Ti3Ta2NbC6 (No. 156), biaxially strained by +2.4% in the (0001) plane by PBEsol → near-Fermi-level density of states (DOS, window half-width ≈ 0.4 eV) 0.299 states/eV per atom, energy relative to the unstrained structure 21.95 meV per atom, avg. in-plane stress (+ = tension) 13.37 GPa
rock-salt mercury sulfide (No. 225), in the unit cell of CdS by CHGNet 0.3.0 (machine-learned potential) → aggregate compressional wave velocity V_P 3.352 km/s, polycrystalline transverse sound velocity 0.992 km/s, Debye temperature (elastic) 122.3 K; vs lab value: unstrained HgS (cinnabar, P3121): longitudinal speed of sound 2.4 km/s, transverse speed of sound 1.27 km/s; unstrained HgS (phase not stated): Debye temperature 152 K (calorimetric, extrapolated to 0 K)
AuLi2F3 (No. 139) by PBE → near-Fermi-level density of states (DOS, window half-width ≈ 0.2 eV) 0.124 states/eV per atom
manganese bromide (No. 136) by rev-vdW-DF2 (remark: not the ground state) → largest on-site spin moment 4.420 μ_B; vs lab value: MnBr2 (CdI2 type, P-3m1): ordered moment 5 μB (for Mn)
SrAl2PbO6 (No. 123) by PBE → mean atomic volume 11.2 Å3/atom
NaSmS2 (No. 123) by PET-OMat-S (machine-learned potential) (remark: without LO-TO splitting) → highest phonon wavenumber at q = 0 (without LO–TO splitting) 260 cm^-1
ZrAg (P4/mmm) by EAM (force field) → Debye temperature (elastic) 228.4 K
PbSbAsO6 (P312) by PBE → ε_s 18.7